DFT (PBEsol) gives neutral Tl on the Sc site in Sc3TlB [Pm-3m] (35-atom cell, μ_i = μ_i(pure element)) a ΔE_f of 0.91 eV.

DFT (r2SCAN) predicts that a substitutional Mn impurity at the vanadium site (site 1 of 3) in Ti5V3Al2N6 [P3m1] (11.1% Mn doping) (remark: doubtful: the cells may be in different spin or electronic states, so their differences needn't come from the stated change) has a DOS within ~0.4 eV of E_F of 0.454 states/eV per atom.

DFT (PBEsol) gives a substitutional Pb impurity at the Sb site in AgSbS2 [Pnma] (substitution level 1/8) a substitutional energy of 0.25 eV.

BEEF-vdW predicts that the (110) surface of tetragonal GeP [I4mm] (5.0 Å film) (remark: doubtful: it includes the strain energy of another functional's geometry) has a γ_surf of 0.43 J/m².

mBEEF gives the (110) surface of NiCu3 [P4/mmm] (5.3 Å film) a work function φ of 4.74 eV.

DFT (r2SCAN) gives a neutral In vacancy in Sr2InAs2 [Cc] (30-atom cell) an average outward displacement of the defect's nearest neighbors of 0.058 Å and a maximum host-atom displacement of 0.552 Å.

r²SCAN+D3(BJ)-ATM gives a neutral Ag vacancy (site 3 of 4) in Ag4CuIn3 [P3m1] (32-atom cell, μ_i = μ_i(pure element)) (remark: doubtful: it includes the strain energy of another functional's geometry) a ΔE_f of 0.72 eV.

DFT (r2SCAN) predicts that the (001) surface of Ta11Ru [Immm] (6.9 Å film) has a γ_surf of 2.80 J/m².